First-principles data

Compound & Space group & System & Functional & Remark & Result \\
\hline
Si(111) terminated with one H per outermost Si atom & - & etch step (*Si)SiCl3 + HCl(g) → *SiH + SiCl4(g) (HCl breaking the last Si-Si back bond), 1.15 nm² cell & HSE06-D3(BJ)//r2SCAN+rVV10 & not checked against measurements & E$_{ads}$ of the reactant prior to reaction (more negative = stronger binding) -0.23 eV; reaction energy from the separated reactants to the separated products -0.19 eV; energy change from the separated reactants to the products as adsorbed, desorption not included -0.48 eV; reaction energy of the product desorption step 0.29 eV \\
gaseous ZrMe(OMe) & - & name: methoxo(methyl)zirconium & ωB97M-V//ωB97X-D3(BJ) & - & Zr 5s AO contribution to the excess-electron MO (optimized anion) 63 %; Zr 4d AO contribution to the excess-electron MO (optimized anion) 24 %; proportion of the additional electron's orbital in the relaxed negative ion not described by the free atoms' occupied shells 11 %; r.m.s. radius of the attached electron's orbital in the geometry-optimised anion 2.7 Å \\
bare Mo(110) & - & bis(diethylamino)silane adsorbed, 1.12 nm² cell, gas at 10 Pa & transition-state theory on optB88-vdW//r2SCAN+rVV10 & not checked against measurements; crowded by its periodic images & log10(θ) at adsorption-desorption equilibrium for the intact molecule, 250 °C, reactions ignored 0.0 \\
Si-terminated hexagonal MoSi$_{2}$(10$\bar{1}$1) surface with a layer of adsorbed N atoms & - & 1.07 nm² cell & optB88-vdW//rev-vdW-DF2 & not checked against measurements & adlayer formation energy per adsorbate at 0.9/nm², with gas-phase N$_{2}$ as the reference state -0.56 eV \\
AbC AcB structure of the antiparallel (AP) bilayer with HfSe$_{2}$ above ZrSe$_{2}$ & - & sites lettered from the bottom, anions in capitals, strained to a common lattice & HSE06 on r2SCAN+rVV10 geometries & not checked against measurements & computed band gap 1.10 eV \\
O-vacancy defect near the interface of an amorphous ZrO$_{2}$ film on amorphous Al$_{2}$O$_{3}$ & - & 4.2 Å into the amorphous ZrO2 from interface 1, at a site bonded to 3 Zr & TASK & one site in one model; a nearby site is lower; a lower state of another sort isn't counted; a lower structure may be missing; the same calculation in HSE06 missed its lab check & effective U for charge state +1 0.39 eV \\
CH$_{3}$C(CH)OH* on Ru(10$\bar{1}$1) & - & - & rev-vdW-DF2 & this method missed its lab check & ΔE$_{form}$ with CH$_{4}$, H$_{2}$O and H$_{2}$ gases as the energy reference 1.83 eV \\
IGZO & P2/m & In vacancy defect (Vac$_{In}$), Ga and Zn ordered in rows, charge -1, spin 1, on the In site with 6 O at a mean 2.19 Å, about C2h symmetry, nucleus: In with 6 O at 2.09 to 2.26 Å, 2.23 Å from the atom with the most spin, mean of 4 alike & PBEsol on HSE06 geometries & this charge is never the stable one & ¹¹⁵In nuclear quadrupole coupling constant 137 MHz; atomic spin population (Voronoi partitioning) -0.004 electrons \\
β-Si3N4(0001) with 6.0 NH2 and 6.0 NH per nm² & - & Si atom (in Cl2Si; bonded to 2 Cl, and to N and Si of the surface) of reacted SiCl2 (turned into Cl2H2NSi (with NH2 from the slab, on Si)), coverage 0.67 per nm² & HSE06 ΔSCF on r2SCAN+rVV10 geometries & its lab check passed, but had no case like this; other products may be lower & E$_{B}$(Si 2p3/2) (adsorbate-free surface E$_{vac}$ = 0, calibrated to one experimental line) 105.94 eV; ΔBE(Si 2p3/2) vs. the substrate peak 1.26 eV \\
RuAl(110) (clean surface) & - & surface Ru atom (bonded to H, 6 Al and 4 Ru, and to Si of the adsorbate; 0.2 Å above the adsorbate-free surface's top heavy atom) beside reacted SiH(NMe2)3 (split into C6H18N3Si (on Ru) and H (on Ru)), coverage 1.00 per nm² & r2SCAN ΔSCF on r2SCAN+rVV10 geometries & its lab check passed, but had no case like this; its calibration, in a metal, may not carry over; other products may be lower & BE(Ru 3d5/2) relative to the Fermi edge with single-line experimental calibration 278.96 eV \\
ZrSiO4 & I41/amd & Mg on Zr's site & DFT (r2SCAN) & - & Mg–O nearest-neighbour bond length for charge 0 2.01 Å; off-center displacement of Mg (charge state 0) 0.31 Å; Mg–O nearest-neighbour bond length for charge -1 2.01 Å; off-center displacement of Mg (charge state -1) 0.15 Å \\
amorphous HfO2 with 6.7 OH per nm² & - & reaction O-[C3H9Si]* + HfCpCl3 → O-Hf(C5H5)Cl2* + [C3H9Si]Cl (HfCpCl3 = trichloro(cyclopentadienyl)hafnium) at a full inhibitor layer of (dimethylamino)trimethylsilane (bound by SiMe3(NMe2) + H* → SiC3H9* + C2H7N; 2.5 per nm²), less one molecule per cell,, 1.19 nm² cell, gas at 10 Pa & transition-state theory on ωB97M-V//r2SCAN+rVV10 & not checked against measurements; one patch of a glass that a learned potential made; with estimated vibrations & log10(r$_{net}$ / s⁻¹) per site at 150 °C, competing reactions neglected -15.6; log10(r$_{net}$ / s⁻¹) per site at 250 °C, competing reactions neglected -11.0; log10(r$_{net}$ / s⁻¹) per site at 350 °C, competing reactions neglected -9.7 \\